Relaxed structures from a DFT study of F on Se's site in free-standing monolayer WSe2 (2H) under 2% biaxial tension

They can include metastable forms and reference structures, such as a clean host or a free molecule. Learned potentials proposed many of the starting structures, and made any amorphous part.

A slab (FSe71W36, charge -2, net moment 1 μB), relaxed in r2SCAN+rVV10:
108
Lattice="20.191 0 0 -10.0955 17.4859 0 0 0 19" pbc="T T F"
Se -8.354 16.46 7.791
Se 8.352 16.458 7.79
Se 0.001 1.902 7.901
Se 10.097 1.95 7.939
Se 3.336 1.977 7.91
Se 6.716 1.954 7.936
Se 13.477 1.954 7.936
Se 16.858 1.976 7.912
Se -1.693 4.86 7.892
Se 1.695 4.861 7.891
Se 5.047 4.855 7.929
Se 8.412 4.852 7.937
Se 11.781 4.852 7.938
Se 15.146 4.854 7.93
Se -3.365 7.771 7.914
Se 0 7.779 7.901
Se 3.366 7.771 7.913
Se 6.729 7.761 7.924
Se 10.096 7.759 7.926
Se 13.463 7.76 7.924
Se -5.042 10.679 7.909
Se -1.682 10.693 7.908
Se 1.682 10.694 7.908
Se 5.043 10.679 7.909
Se 8.409 10.669 7.903
Se 11.783 10.668 7.904
Se -6.712 13.578 7.886
Se -3.359 13.605 7.907
Se 0 13.611 7.915
Se 3.359 13.605 7.907
Se 6.712 13.577 7.887
Se 10.096 13.579 7.882
Se -5.045 16.526 7.907
Se -1.682 16.527 7.924
Se 1.683 16.527 7.925
Se 5.044 16.525 7.906
W 10.093 17.325 9.361
W 3.325 0.001 9.514
W -1.634 2.952 9.528
W 1.638 2.951 9.527
W 0 5.824 9.529
W -1.679 8.75 9.543
W 1.68 8.75 9.543
W 6.73 11.65 9.539
W 10.096 11.645 9.529
W -3.365 11.662 9.546
W 0 11.663 9.547
W 3.365 11.662 9.546
W 13.462 11.651 9.539
W -8.396 14.576 9.497
W -5.051 14.572 9.534
W 5.051 14.572 9.535
W 8.397 14.575 9.498
W 6.77 17.482 9.514
W 6.721 0.003 9.558
W 10.095 0.003 9.567
W 13.471 0.003 9.558
W 5.016 2.917 9.568
W 8.406 2.915 9.575
W 11.787 2.915 9.575
W 15.177 2.917 9.569
W -3.356 5.83 9.556
W 3.358 5.83 9.555
W 6.724 5.825 9.569
W 10.096 5.824 9.572
W 13.469 5.825 9.57
W -5.045 8.744 9.553
W 5.046 8.743 9.553
W 8.411 8.739 9.556
W 11.781 8.739 9.556
W -1.685 14.578 9.552
W 1.685 14.578 9.553
F 0.003 2.364 10.795
Se 10.096 13.613 11.133
Se -8.466 16.542 11.122
Se 8.464 16.539 11.123
Se 3.279 1.934 11.17
Se 6.704 1.941 11.202
Se 10.096 1.942 11.209
Se 13.488 1.941 11.202
Se 16.915 1.932 11.169
Se -1.665 4.862 11.183
Se 1.667 4.862 11.182
Se 5.031 4.858 11.202
Se 8.408 4.857 11.21
Se 11.785 4.857 11.21
Se 15.162 4.857 11.203
Se -3.356 7.778 11.187
Se 0.001 7.767 11.173
Se 3.357 7.778 11.186
Se 6.726 7.775 11.196
Se 10.096 7.776 11.198
Se 13.466 7.775 11.197
Se -5.048 10.692 11.184
Se -1.682 10.691 11.182
Se 1.682 10.691 11.182
Se 5.048 10.691 11.183
Se 8.416 10.692 11.18
Se 11.776 10.692 11.18
Se -6.742 13.608 11.165
Se -3.375 13.607 11.181
Se 0 13.604 11.187
Se 3.375 13.606 11.182
Se 6.743 13.607 11.164
Se -5.085 16.522 11.165
Se -1.692 16.515 11.196
Se 1.692 16.515 11.196
Se 5.084 16.521 11.166

A slab (FSe71W36, charge -2, net moment 1 μB), relaxed in r2SCAN+rVV10:
108
Lattice="20.191 0 0 -10.0955 17.4859 0 0 0 19" pbc="T T F"
Se -8.354 16.459 7.79
Se 8.351 16.459 7.79
Se 0 1.902 7.896
Se 10.094 1.95 7.94
Se 3.335 1.977 7.909
Se 6.715 1.954 7.936
Se 13.474 1.954 7.935
Se 16.854 1.977 7.908
Se -1.695 4.86 7.889
Se 1.694 4.861 7.889
Se 5.047 4.855 7.929
Se 8.41 4.853 7.938
Se 11.779 4.853 7.938
Se 15.143 4.855 7.928
Se -3.367 7.772 7.913
Se -0.001 7.781 7.9
Se 3.366 7.772 7.914
Se 6.728 7.763 7.925
Se 10.094 7.76 7.927
Se 13.461 7.763 7.924
Se -5.043 10.681 7.911
Se -1.683 10.695 7.91
Se 1.681 10.694 7.91
Se 5.042 10.68 7.912
Se 8.407 10.67 7.906
Se 11.782 10.67 7.906
Se -6.712 13.578 7.888
Se -3.36 13.606 7.91
Se -0.001 13.611 7.918
Se 3.358 13.605 7.91
Se 6.71 13.578 7.888
Se 10.095 13.579 7.882
Se -5.045 16.526 7.907
Se -1.683 16.527 7.926
Se 1.681 16.526 7.926
Se 5.042 16.525 7.907
W 10.094 17.327 9.359
W 3.324 0 9.513
W 16.865 0 9.512
W -1.637 2.95 9.522
W 1.636 2.95 9.522
W -0.001 5.823 9.526
W -1.68 8.75 9.543
W 1.679 8.75 9.544
W 10.095 11.646 9.531
W -3.366 11.662 9.548
W -0.001 11.663 9.549
W 3.364 11.662 9.548
W 6.729 11.652 9.542
W 13.46 11.652 9.541
W -8.398 14.577 9.498
W -5.052 14.573 9.536
W 5.05 14.573 9.536
W 8.396 14.576 9.498
W 6.72 0.004 9.559
W 10.094 0.003 9.569
W 13.469 0.003 9.558
W 5.015 2.917 9.568
W 8.404 2.915 9.576
W 11.785 2.915 9.575
W 15.174 2.917 9.567
W -3.358 5.83 9.553
W 3.357 5.83 9.554
W 6.723 5.826 9.57
W 10.095 5.825 9.573
W 13.466 5.826 9.569
W -5.046 8.744 9.554
W 5.045 8.744 9.555
W 8.41 8.74 9.558
W 11.779 8.74 9.557
W -1.686 14.579 9.555
W 1.684 14.578 9.555
F 0 2.36 10.789
Se 10.095 13.614 11.134
Se -8.467 16.542 11.122
Se 8.464 16.542 11.122
Se 3.277 1.935 11.168
Se 6.703 1.942 11.203
Se 10.095 1.943 11.209
Se 13.487 1.942 11.202
Se 16.912 1.934 11.166
Se -1.666 4.859 11.179
Se 1.664 4.86 11.179
Se 5.029 4.858 11.202
Se 8.406 4.858 11.21
Se 11.784 4.858 11.21
Se 15.16 4.858 11.201
Se -3.358 7.777 11.186
Se -0.001 7.766 11.172
Se 3.356 7.777 11.187
Se 6.725 7.776 11.198
Se 10.095 7.776 11.199
Se 13.465 7.776 11.197
Se -5.049 10.692 11.185
Se -1.683 10.69 11.184
Se 1.681 10.69 11.184
Se 5.047 10.692 11.186
Se 8.415 10.693 11.182
Se 11.774 10.693 11.182
Se -6.744 13.609 11.166
Se -3.376 13.607 11.184
Se -0.001 13.605 11.189
Se 3.374 13.607 11.184
Se 6.742 13.609 11.166
Se -5.087 16.524 11.166
Se -1.693 16.516 11.198
Se 1.691 16.517 11.198
Se 5.084 16.523 11.165

A slab (FSe71W36, charge -2, net moment 3 μB), relaxed in r2SCAN+rVV10:
108
Lattice="20.191 0 0 -10.0955 17.4859 0 0 0 19" pbc="T T F"
Se -8.349 16.456 7.791
Se 8.35 16.456 7.792
Se 0 1.892 7.903
Se 10.096 1.947 7.938
Se 3.338 1.975 7.907
Se 6.717 1.951 7.934
Se 13.475 1.951 7.933
Se 16.854 1.975 7.906
Se -1.694 4.857 7.892
Se 1.695 4.857 7.892
Se 5.048 4.853 7.93
Se 8.412 4.851 7.936
Se 11.78 4.851 7.936
Se 15.144 4.853 7.929
Se -3.365 7.769 7.914
Se 0.001 7.776 7.902
Se 3.366 7.769 7.914
Se 6.73 7.761 7.924
Se 10.096 7.759 7.926
Se 13.462 7.761 7.924
Se -5.041 10.677 7.911
Se -1.681 10.69 7.909
Se 1.682 10.69 7.909
Se 5.042 10.677 7.911
Se 8.409 10.669 7.906
Se 11.783 10.669 7.906
Se -6.71 13.575 7.887
Se -3.358 13.602 7.908
Se 0.001 13.607 7.916
Se 3.359 13.602 7.908
Se 6.711 13.575 7.887
Se 10.096 13.578 7.881
Se -5.042 16.523 7.908
Se -1.681 16.523 7.924
Se 1.682 16.523 7.924
Se 5.043 16.523 7.907
W 10.096 17.314 9.365
W 3.33 0.002 9.514
W 16.862 0.003 9.514
W -1.642 2.944 9.523
W 1.643 2.943 9.523
W 0.001 5.821 9.53
W -1.679 8.746 9.544
W 1.68 8.746 9.544
W -6.728 11.65 9.541
W 6.729 11.65 9.541
W 10.096 11.646 9.532
W -3.363 11.659 9.547
W 0.001 11.66 9.548
W 3.364 11.659 9.547
W -8.396 14.57 9.498
W -5.05 14.569 9.536
W 5.051 14.569 9.536
W 8.398 14.57 9.498
W 6.724 0.002 9.558
W 10.096 0.001 9.567
W 13.468 0.002 9.557
W 5.018 2.912 9.567
W 8.407 2.913 9.574
W 11.785 2.913 9.573
W 15.174 2.912 9.566
W -3.356 5.828 9.554
W 3.356 5.828 9.555
W 6.726 5.824 9.568
W 10.096 5.823 9.571
W 13.466 5.824 9.568
W -5.045 8.74 9.554
W 5.046 8.74 9.554
W 8.412 8.739 9.557
W 11.78 8.739 9.556
W -1.684 14.575 9.554
W 1.685 14.575 9.554
F 0 2.346 10.784
Se 10.096 13.611 11.136
Se -8.457 16.536 11.126
Se 8.458 16.536 11.126
Se 3.283 1.934 11.169
Se 6.707 1.939 11.201
Se 10.096 1.94 11.208
Se 13.486 1.939 11.201
Se 16.91 1.934 11.169
Se -1.665 4.854 11.18
Se 1.666 4.853 11.18
Se 5.031 4.855 11.2
Se 8.408 4.855 11.209
Se 11.784 4.855 11.208
Se 15.161 4.855 11.199
Se -3.357 7.774 11.187
Se 0 7.763 11.173
Se 3.358 7.774 11.188
Se 6.727 7.773 11.197
Se 10.096 7.774 11.198
Se 13.465 7.773 11.197
Se -5.047 10.689 11.184
Se -1.682 10.687 11.184
Se 1.683 10.687 11.184
Se 5.048 10.689 11.185
Se 8.416 10.691 11.181
Se 11.776 10.691 11.181
Se -6.741 13.606 11.165
Se -3.373 13.604 11.183
Se 0.001 13.601 11.188
Se 3.375 13.604 11.183
Se 6.742 13.606 11.165
Se -5.082 16.52 11.165
Se -1.691 16.513 11.197
Se 1.692 16.513 11.197
Se 5.083 16.52 11.165

A slab (FSe71W36, charge +1), relaxed in HSE06:
108
Lattice="20.1177 0 0 -10.0589 17.4225 0 0 0 19" pbc="T T F"
Se 0 1.941 7.804
Se 6.705 1.947 7.904
Se 10.059 1.944 7.913
Se 13.413 1.947 7.904
Se 3.353 1.966 7.864
Se 16.765 1.966 7.864
Se -1.699 4.83 7.866
Se 1.699 4.83 7.866
Se 5.036 4.847 7.907
Se 8.384 4.846 7.915
Se 11.734 4.846 7.916
Se 15.082 4.847 7.908
Se -3.358 7.741 7.905
Se 0 7.736 7.896
Se 3.358 7.741 7.905
Se 6.709 7.745 7.914
Se 10.059 7.745 7.919
Se 13.409 7.745 7.914
Se -5.033 10.647 7.911
Se -1.678 10.646 7.904
Se 1.678 10.646 7.904
Se 5.033 10.647 7.911
Se 8.384 10.646 7.911
Se 11.734 10.646 7.911
Se 10.059 13.547 7.901
Se -6.712 13.552 7.9
Se -3.356 13.553 7.902
Se 0 13.553 7.905
Se 3.357 13.553 7.902
Se 6.713 13.552 7.9
Se -8.405 16.446 7.861
Se 8.405 16.446 7.861
Se -5.037 16.463 7.892
Se -1.678 16.462 7.903
Se 1.678 16.462 7.903
Se 5.038 16.463 7.892
W 0 0.035 9.463
W 3.315 0.025 9.505
W 6.696 0.01 9.537
W 10.059 0.004 9.545
W 13.422 0.01 9.537
W 16.803 0.025 9.506
W -1.65 2.892 9.467
W 1.65 2.892 9.467
W 5.014 2.906 9.539
W 15.104 2.906 9.539
W -3.344 5.798 9.541
W 0 5.766 9.51
W 3.345 5.798 9.541
W -1.677 8.702 9.539
W 1.678 8.702 9.539
W -6.711 11.622 9.547
W -3.354 11.617 9.544
W 0 11.613 9.542
W 3.354 11.617 9.544
W 6.711 11.622 9.547
W 10.059 11.618 9.549
W -8.39 14.536 9.534
W -5.04 14.527 9.535
W -1.681 14.524 9.541
W 1.681 14.524 9.541
W 5.041 14.527 9.535
W 8.39 14.536 9.534
W 8.377 2.909 9.551
W 11.741 2.909 9.551
W 6.706 5.81 9.554
W 10.059 5.809 9.558
W 13.412 5.81 9.554
W -5.029 8.708 9.551
W 5.029 8.708 9.55
W 8.382 8.715 9.556
W 11.736 8.715 9.556
F 0 1.94 10.649
Se 3.292 1.945 11.148
Se 16.826 1.945 11.149
Se -8.42 16.506 11.145
Se 8.42 16.506 11.145
Se 6.69 1.937 11.182
Se 10.059 1.937 11.187
Se 13.428 1.937 11.182
Se -1.653 4.786 11.151
Se 1.653 4.786 11.151
Se 5.02 4.837 11.184
Se 8.38 4.84 11.196
Se 11.738 4.84 11.196
Se 15.098 4.837 11.185
Se -3.345 7.734 11.183
Se 0 7.708 11.162
Se 3.345 7.734 11.183
Se 6.703 7.746 11.195
Se 10.059 7.747 11.196
Se 13.415 7.746 11.195
Se -1.675 10.642 11.18
Se 1.676 10.642 11.18
Se -5.029 10.652 11.185
Se 5.03 10.652 11.185
Se 8.382 10.655 11.191
Se 11.736 10.655 11.191
Se -6.714 13.568 11.178
Se -3.361 13.56 11.178
Se 0 13.554 11.178
Se 3.361 13.56 11.178
Se 6.714 13.568 11.178
Se 10.059 13.565 11.178
Se -5.063 16.476 11.158
Se -1.685 16.461 11.179
Se 1.686 16.461 11.179
Se 5.063 16.476 11.158

A slab (FSe71W36, net moment 1 μB), relaxed in HSE06:
108
Lattice="20.1177 0 0 -10.0589 17.4225 0 0 0 19" pbc="T T F"
Se -8.323 16.405 7.797
Se 8.323 16.405 7.797
Se 0.001 1.907 7.883
Se 6.694 1.948 7.926
Se 10.059 1.944 7.931
Se 13.425 1.948 7.926
Se 3.324 1.977 7.905
Se 16.795 1.977 7.906
Se -1.689 4.833 7.89
Se 1.69 4.834 7.89
Se 5.029 4.838 7.922
Se 8.381 4.837 7.926
Se 11.737 4.837 7.926
Se 15.089 4.838 7.922
Se -3.354 7.743 7.904
Se 0 7.748 7.895
Se 3.355 7.743 7.904
Se 6.705 7.735 7.914
Se 10.059 7.734 7.916
Se 13.414 7.735 7.913
Se -5.024 10.641 7.902
Se 5.024 10.641 7.902
Se 8.378 10.633 7.896
Se 11.74 10.633 7.896
Se -1.675 10.653 7.9
Se 1.676 10.653 7.901
Se -6.687 13.532 7.878
Se 6.688 13.532 7.878
Se 10.059 13.531 7.871
Se -3.348 13.557 7.901
Se 0 13.561 7.908
Se 3.348 13.557 7.901
Se -5.026 16.47 7.903
Se -1.676 16.467 7.917
Se 1.677 16.467 7.917
Se 5.027 16.469 7.903
W 10.059 17.294 9.358
W 3.322 0.016 9.515
W 16.796 0.015 9.515
W -1.627 2.929 9.528
W 1.628 2.929 9.528
W -3.345 5.812 9.548
W 0 5.8 9.524
W 3.346 5.812 9.548
W -5.026 8.71 9.546
W -1.676 8.714 9.537
W 1.677 8.714 9.537
W 5.027 8.71 9.546
W 8.381 8.709 9.548
W 11.738 8.709 9.548
W -6.704 11.612 9.533
W -3.352 11.619 9.539
W 0 11.619 9.541
W 3.352 11.619 9.539
W 6.705 11.612 9.533
W 10.059 11.607 9.523
W -8.369 14.515 9.494
W -5.035 14.519 9.53
W -1.679 14.526 9.547
W 1.679 14.525 9.547
W 5.036 14.519 9.53
W 8.37 14.515 9.494
W 6.699 0.008 9.553
W 10.059 0.004 9.561
W 13.419 0.007 9.553
W 5.003 2.907 9.563
W 8.375 2.907 9.567
W 11.744 2.907 9.567
W 15.116 2.907 9.563
W 6.703 5.808 9.561
W 10.059 5.806 9.563
W 13.416 5.808 9.561
F 0 2.349 10.799
Se 10.059 13.562 11.135
Se -8.434 16.479 11.115
Se 8.434 16.478 11.115
Se 3.278 1.934 11.172
Se 6.685 1.936 11.199
Se 10.059 1.937 11.202
Se 13.434 1.936 11.199
Se 16.841 1.934 11.172
Se -1.661 4.842 11.177
Se 1.662 4.843 11.177
Se 5.016 4.844 11.196
Se 8.379 4.843 11.203
Se 11.74 4.843 11.203
Se 15.103 4.844 11.196
Se -3.346 7.75 11.183
Se 0 7.737 11.168
Se 6.703 7.75 11.191
Se 10.059 7.75 11.191
Se 13.416 7.75 11.191
Se 3.347 7.75 11.184
Se -5.029 10.653 11.177
Se -1.676 10.65 11.177
Se 1.676 10.65 11.177
Se 5.03 10.653 11.178
Se 8.385 10.655 11.174
Se 11.734 10.655 11.174
Se -6.718 13.559 11.162
Se -3.362 13.557 11.177
Se 0 13.554 11.182
Se 3.363 13.557 11.177
Se 6.719 13.559 11.162
Se -5.063 16.463 11.164
Se -1.684 16.456 11.192
Se 1.685 16.456 11.192
Se 5.063 16.463 11.164

A slab (FSe71W36, net moment 1 μB), relaxed in HSE06:
108
Lattice="20.1177 0 0 -10.0589 17.4225 0 0 0 19" pbc="T T F"
Se 16.686 1.91 7.799
Se -1.695 4.922 7.795
Se 6.703 1.939 7.9
Se 10.049 1.936 7.903
Se 13.382 1.932 7.882
Se -0.034 1.953 7.881
Se 3.349 1.952 7.885
Se 1.693 4.794 7.901
Se 5.025 4.842 7.916
Se 8.373 4.844 7.912
Se 11.718 4.845 7.899
Se 15.067 4.851 7.877
Se 0.009 7.742 7.901
Se 3.353 7.729 7.922
Se 6.701 7.746 7.924
Se -3.366 7.773 7.88
Se 10.048 7.751 7.918
Se 13.398 7.756 7.9
Se 1.684 10.645 7.915
Se 5.033 10.647 7.93
Se -5.036 10.657 7.905
Se -1.673 10.652 7.901
Se 8.378 10.653 7.928
Se 11.726 10.654 7.917
Se 0.006 13.549 7.909
Se 3.361 13.549 7.918
Se -6.711 13.552 7.905
Se -3.351 13.551 7.901
Se 6.719 13.559 7.928
Se 10.054 13.554 7.924
Se -8.398 16.448 7.888
Se 5.038 16.448 7.907
Se -5.029 16.453 7.893
Se -1.675 16.453 7.9
Se 1.677 16.45 7.904
Se 8.428 16.46 7.906
W 18.324 2.974 9.356
W 0.041 0.032 9.525
W 3.343 0.007 9.521
W 6.704 0.001 9.535
W 10.058 -0.001 9.541
W 13.411 0.008 9.535
W 16.793 0.021 9.519
W 1.668 2.85 9.523
W 5.025 2.897 9.543
W 8.375 2.904 9.544
W 11.729 2.906 9.536
W 15.074 2.896 9.498
W -3.353 5.825 9.496
W -0.005 5.776 9.512
W 10.052 5.809 9.549
W 13.401 5.814 9.528
W -1.683 8.709 9.53
W 1.676 8.704 9.55
W 15.083 8.717 9.536
W -6.709 11.622 9.549
W -3.352 11.617 9.541
W 0.001 11.612 9.547
W -8.378 14.526 9.549
W -5.031 14.52 9.537
W -1.677 14.52 9.541
W 1.68 14.52 9.549
W 3.338 5.784 9.557
W 6.7 5.806 9.557
W 5.024 8.704 9.564
W 8.377 8.715 9.563
W 11.731 8.717 9.551
W 3.353 11.616 9.561
W 6.71 11.623 9.568
W 10.057 11.62 9.563
W 5.036 14.523 9.556
W 8.395 14.543 9.565
F 0.349 1.734 10.795
Se 16.811 1.972 11.117
Se -1.682 4.788 11.114
Se 15.095 4.837 11.138
Se 3.342 1.925 11.172
Se 6.702 1.93 11.18
Se 10.057 1.936 11.179
Se 13.42 1.946 11.167
Se 1.634 4.775 11.168
Se 5.021 4.827 11.191
Se 8.38 4.835 11.19
Se 11.738 4.84 11.177
Se -3.355 7.733 11.164
Se -0.012 7.713 11.161
Se 3.338 7.724 11.195
Se 6.701 7.739 11.201
Se 10.059 7.742 11.193
Se 13.413 7.741 11.178
Se -5.028 10.648 11.18
Se -1.679 10.638 11.178
Se 1.671 10.64 11.191
Se 5.027 10.647 11.201
Se 8.383 10.651 11.205
Se 11.739 10.65 11.194
Se -6.701 13.558 11.185
Se -3.354 13.553 11.178
Se -0.001 13.551 11.183
Se 3.355 13.558 11.194
Se 6.714 13.571 11.201
Se 10.067 13.564 11.198
Se -8.376 16.472 11.175
Se -5.039 16.461 11.167
Se -1.679 16.456 11.177
Se 1.682 16.462 11.18
Se 5.051 16.482 11.167
Se 8.418 16.523 11.175

A slab (FSe71W36, charge -1, net moment 2 μB), relaxed in HSE06:
108
Lattice="20.1177 0 0 -10.0589 17.4225 0 0 0 19" pbc="T T F"
Se -8.31 16.397 7.794
Se 8.311 16.396 7.794
Se 0 1.884 7.91
Se 6.695 1.946 7.933
Se 10.059 1.941 7.938
Se 13.423 1.945 7.933
Se 3.327 1.974 7.914
Se 16.791 1.974 7.913
Se -1.689 4.841 7.897
Se 1.689 4.841 7.897
Se 5.031 4.838 7.929
Se 8.382 4.836 7.935
Se 11.736 4.836 7.934
Se 15.087 4.838 7.928
Se -3.354 7.743 7.914
Se 3.355 7.743 7.915
Se 6.705 7.736 7.922
Se 10.059 7.733 7.924
Se 13.413 7.736 7.922
Se 0 7.752 7.903
Se -5.023 10.641 7.91
Se 5.023 10.64 7.911
Se 8.378 10.632 7.903
Se 11.74 10.632 7.903
Se -1.674 10.655 7.909
Se 1.675 10.654 7.91
Se -6.682 13.527 7.885
Se 6.682 13.527 7.886
Se 10.059 13.532 7.883
Se -3.345 13.555 7.909
Se 0 13.56 7.917
Se 3.346 13.555 7.909
Se -5.023 16.466 7.912
Se -1.674 16.464 7.925
Se 1.675 16.464 7.925
Se 5.024 16.465 7.912
W 10.059 17.238 9.365
W 3.321 0.006 9.52
W 16.797 0.006 9.519
W -1.638 2.938 9.529
W 1.638 2.938 9.53
W 0 5.806 9.53
W -1.674 8.718 9.543
W 1.674 8.718 9.544
W -6.704 11.609 9.538
W -3.351 11.62 9.546
W 0 11.62 9.548
W 3.351 11.619 9.547
W 6.704 11.609 9.539
W 10.059 11.604 9.528
W -8.36 14.516 9.498
W -5.031 14.516 9.536
W 5.031 14.516 9.536
W 8.361 14.516 9.498
W 6.703 0.005 9.558
W 10.059 0.002 9.567
W 13.415 0.005 9.558
W 5.007 2.906 9.567
W 8.376 2.904 9.573
W 11.742 2.904 9.572
W 15.111 2.906 9.566
W -3.348 5.81 9.554
W 3.348 5.81 9.555
W 6.703 5.807 9.566
W 10.059 5.805 9.568
W 13.415 5.807 9.565
W -5.027 8.712 9.551
W 5.027 8.711 9.552
W 8.382 8.709 9.554
W 11.737 8.709 9.553
W -1.678 14.524 9.554
W 1.678 14.524 9.554
F -0.001 2.344 10.782
Se 10.059 13.563 11.132
Se -8.424 16.469 11.126
Se 8.425 16.469 11.126
Se 3.279 1.932 11.17
Se 6.686 1.935 11.202
Se 10.059 1.935 11.206
Se 13.433 1.935 11.201
Se 16.838 1.932 11.169
Se -1.663 4.846 11.18
Se 1.662 4.846 11.181
Se 5.017 4.841 11.199
Se 8.379 4.841 11.206
Se 11.739 4.841 11.205
Se 15.101 4.841 11.198
Se 0 7.74 11.172
Se 3.347 7.75 11.185
Se 6.703 7.749 11.194
Se 10.059 7.748 11.195
Se 13.416 7.749 11.193
Se -3.347 7.75 11.184
Se -5.029 10.652 11.181
Se -1.676 10.651 11.182
Se 1.676 10.651 11.183
Se 5.03 10.652 11.182
Se 8.386 10.654 11.178
Se 11.732 10.654 11.177
Se -6.714 13.555 11.165
Se -3.361 13.556 11.182
Se 0 13.553 11.188
Se 3.361 13.556 11.183
Se 6.715 13.555 11.165
Se -5.06 16.46 11.165
Se -1.683 16.455 11.197
Se 1.684 16.455 11.197
Se 5.061 16.46 11.165

A slab (FSe71W36, charge +1), relaxed in rev-vdW-DF2:
108
Lattice="20.2228 0 0 -10.1114 17.5135 0 0 0 19" pbc="T T F"
Se 0.001 1.946 7.781
Se 3.371 1.972 7.848
Se 16.851 1.972 7.846
Se -1.708 4.854 7.846
Se 1.707 4.853 7.847
Se -8.447 16.528 7.847
Se 8.448 16.527 7.847
Se 6.739 1.955 7.887
Se 10.111 1.952 7.895
Se 13.484 1.954 7.887
Se 5.062 4.87 7.889
Se 8.428 4.869 7.898
Se 11.795 4.869 7.897
Se 15.16 4.869 7.889
Se -3.377 7.778 7.887
Se 0 7.774 7.876
Se 3.376 7.778 7.887
Se 6.745 7.784 7.898
Se 10.111 7.784 7.902
Se 13.477 7.784 7.897
Se -5.061 10.7 7.895
Se -1.688 10.699 7.887
Se 1.688 10.699 7.888
Se 5.06 10.7 7.895
Se 8.428 10.7 7.898
Se 11.794 10.7 7.898
Se -6.749 13.619 7.887
Se -3.375 13.622 7.887
Se 0 13.622 7.889
Se 3.375 13.622 7.887
Se 6.749 13.619 7.887
Se 10.112 13.614 7.889
Se -5.064 16.546 7.876
Se -1.688 16.545 7.887
Se 1.687 16.545 7.887
Se 5.064 16.545 7.876
W 0 0.035 9.466
W 3.334 0.022 9.507
W 6.73 0.008 9.54
W 10.111 0.003 9.547
W 13.493 0.008 9.54
W 16.89 0.022 9.507
W -1.655 2.902 9.464
W 1.655 2.903 9.466
W 5.041 2.921 9.542
W 15.182 2.919 9.542
W -3.364 5.825 9.541
W -0.001 5.795 9.507
W 3.363 5.825 9.542
W -1.687 8.744 9.54
W 1.686 8.744 9.54
W -3.372 11.674 9.547
W 0 11.671 9.544
W 3.372 11.675 9.548
W -8.434 14.608 9.541
W -5.068 14.601 9.54
W -1.69 14.597 9.544
W 1.69 14.597 9.544
W 5.067 14.6 9.54
W 8.435 14.608 9.542
W 8.421 2.922 9.553
W 11.802 2.922 9.553
W 6.741 5.838 9.556
W 10.111 5.838 9.56
W 13.481 5.838 9.556
W 5.055 8.751 9.553
W 8.426 8.757 9.56
W 11.797 8.757 9.56
W 15.167 8.751 9.553
W 6.746 11.679 9.553
W 10.111 11.676 9.556
W 13.477 11.679 9.553
F 0.001 1.945 10.67
Se 6.724 1.946 11.203
Se 10.111 1.946 11.208
Se 13.498 1.946 11.203
Se 3.306 1.955 11.167
Se 16.917 1.955 11.168
Se -1.661 4.806 11.167
Se 1.659 4.805 11.169
Se 5.046 4.86 11.206
Se 8.423 4.863 11.216
Se 11.799 4.863 11.216
Se 15.176 4.86 11.205
Se -0.001 7.744 11.181
Se -3.363 7.77 11.203
Se 3.362 7.77 11.204
Se 6.737 7.783 11.217
Se 10.111 7.784 11.219
Se 13.485 7.783 11.216
Se -5.055 10.703 11.208
Se -1.684 10.693 11.2
Se 1.684 10.693 11.201
Se 5.055 10.704 11.209
Se 8.425 10.707 11.217
Se 11.797 10.707 11.216
Se -6.749 13.636 11.204
Se -3.379 13.628 11.2
Se 0 13.622 11.2
Se 3.378 13.628 11.201
Se 6.749 13.636 11.203
Se 10.112 13.633 11.205
Se -1.695 16.545 11.2
Se 1.694 16.545 11.2
Se -8.465 16.594 11.167
Se -5.09 16.561 11.181
Se 5.091 16.561 11.181
Se 8.466 16.593 11.168
